DFT results

Hf5Sb3 [Fmmm, orthorhombic], neutral Hf_{i}, Hf-rich case, periodic cell with 32 atoms
functional: optPBE-vdW
remark: doubtful: it includes the strain energy of another functional's geometry
energy of formation: 4.99 eV

cupric oxide [P4_2/mmc, tetragonal], Ge_{O}, site fraction 1/16
functional: r2SCAN meta-GGA
substitution energy: 3.00 eV

wurtzite magnesium telluride, Si_{Te}, site fraction 1/18
functional: DFT (PBEsol)
M_tot per cell: 2 μB
highest spin magnetic moment among all atomic sites: 0.698 μB

Cu2Pd3V, (101) film, ~13 Å thick ({301} of the parent tetragonal lattice)
functional: HSE06 hybrid DFT
vacuum work function: 4.41 eV

S2Se4Sn2Ti [C2/m, monoclinic], sheet, 1L
functional: DFT-LDA
vacuum work function: 5.87 eV

F6GeLiRb [P312, trigonal], (11-20) face, 7.8 Å thin film
functional: r2SCAN+D3(BJ)
surface formation energy: 0.76 J/m²

HfP2Pd2 [P-3m1, trigonal], neutral V_{Pd}, 30 atoms/cell
functional: WC
density of electronic states g(E) within roughly 0.4 eV on either side of the Fermi level: 0.554 states/eV per atom

Fr2SnI4 [I4/mmm], (100) surface, 9.2 Å film
functional: DFT (PBEsol)
theoretical Eg^dir: 1.184 eV